First-principles data

Pd2SiGe (P21) | DFT-PBEsol (remark: doubtful: it includes the strain energy of another functional's geometry) | formation energy from the elements -0.43 eV/atom
Cd2MgZn3O6 (Cm) | DFT-PBE | formation energy from the elements -1.48 eV/atom
SnCN2H5I2Br (Pm) | PBEsol+D3 | formation energy from the elements -0.69 eV/atom
Sc3AlN4 (P2/c) | DFT-PBEsol | formation energy from the elements -1.84 eV/atom
ReTe2 (Pa-3) | MACE-MPA-0 (machine-learned potential) | formation energy from the elements 0.18 eV/atom
ScHfZr3AlN2 (P3m1) | DFT-PBE (remark: doubtful: it includes the strain energy of another functional's geometry) | formation energy from the elements -1.04 eV/atom
WRuP2 (Pmn21) | PET-MAD-S 1.6 (machine-learned potential) | formation energy from the elements -0.42 eV/atom
In3PAs2 (Imm2) | DFT (LDA) (remark: doubtful: it includes the strain energy of another functional's geometry) | formation energy from the elements -0.18 eV/atom
NaAlSi (P4/nmm) | DFT (LDA) | formation energy from the elements -0.11 eV/atom
zhangpeishanite (BaFCl) | PET-MAD-S 1.6 (machine-learned potential) | formation energy from the elements -3.67 eV/atom
NbSiC2 (R3m) | DFT-PBEsol | formation energy from the elements 0.13 eV/atom
BaCuZnAs2 (I-4m2) | DFT (LDA) (remark: doubtful: it includes the strain energy of another functional's geometry) | formation energy from the elements -0.57 eV/atom
Mo3CoB3 (Cmcm) | PW91 (remark: doubtful: it includes the strain energy of another functional's geometry) | formation energy from the elements -0.51 eV/atom
CsRbLa2Si8 (C2) | DFT-PBE (remark: doubtful: it includes the strain energy of another functional's geometry) | formation energy from the elements -0.13 eV/atom
InAlSe3 (R3c) | PET-OMAD-S (machine-learned potential) | formation energy from the elements -0.61 eV/atom
chalcopyrite AgAlSe2 | DFT-PBEsol | formation energy from the elements -0.57 eV/atom
ScCu2InO4 (P-3m1) | DFT-PBE | formation energy from the elements -1.75 eV/atom
Y6ScGaN8 (C2/m) | DFT-PBE (remark: doubtful: it includes the strain energy of another functional's geometry) | formation energy from the elements -1.47 eV/atom
FeRu3Zn2Ge2 (I4mm) | DFT-PBE | formation energy from the elements -0.05 eV/atom
Ti2Nb3CN4 (Immm) | DFT-PBEsol | formation energy from the elements -1.37 eV/atom
chalcopyrite ZnSiP2 (I-42d) | DFT-PBE | formation energy from the elements -0.34 eV/atom [experiment: formation enthalpy -123.9 kJ/mol]
BaCu2S2 (I4/mmm) | rev-vdW-DF2 (remark: doubtful: it includes the strain energy of another functional's geometry) | formation energy from the elements -1.02 eV/atom
Hf2ZrW3N6 (P3) | DFT-r2SCAN | formation energy from the elements -1.18 eV/atom
Si3Ge2Sn (Imm2) | DFT-r2SCAN (remark: doubtful: it includes the strain energy of another functional's geometry) | formation energy from the elements 0.10 eV/atom
Hf3ZrMo2N6 (R3) | r²SCAN+SOC (remark: doubtful: it includes the strain energy of another functional's geometry) | formation energy from the elements -1.15 eV/atom
Ga3AsPN (P21) | r²SCAN+rVV10 (remark: doubtful: it includes the strain energy of another functional's geometry) | formation energy from the elements -0.44 eV/atom
Mg2AgZn (Fm-3m) | PET-OMat-S (machine-learned potential) | formation energy from the elements -0.16 eV/atom
TiPtSe2Te2 (Cm) | rev-vdW-DF2 | formation energy from the elements -0.66 eV/atom
Hf2ZrTi3NiAl2 (Pm) | DFT-PBEsol | formation energy from the elements -0.29 eV/atom
Nb2WMo (Cmm2) | PET-OMAD-S (machine-learned potential) | formation energy from the elements -0.02 eV/atom
SnGeSi2O8 (Pmmm) | DFT-PBEsol | formation energy from the elements -2.15 eV/atom
TiNb2N3 (Cmcm) | vdW-DF-C09 (remark: doubtful: it includes the strain energy of another functional's geometry) | formation energy from the elements -1.79 eV/atom